| crystal | symmetry | system | functional | result |
|---|---|---|---|---|
| Ga2Te3 | Imm2 | - | the study of doping limits (r2SCAN, against HSE06's band edges) | p-type Fermi level limit above Ev -0.52 eV; E_CBM − E_pin for n-type doping 0.27 eV; min(n-type doping limit below CBM, p-type doping limit above VBM) -0.52 eV |
| LuNiP | P63/mmc | (11-28) surface plane, nonmagnetic calculation | DFT-r2SCAN | γ_surf 1.7 J m⁻² |
| Ti3AlB4 | P-6m2 | - | DFT-PBEsol | V/N 11 Å^3/atom |
| SrPb2Cl6 | Pnnm | - | DFT-r2SCAN | self-trapped electron level depth 2.59 eV; self-trapping energy of the electron polaron 0.99 eV; self-trapping energy of a metal- or metalloid-centered electron polaron 0.99 eV |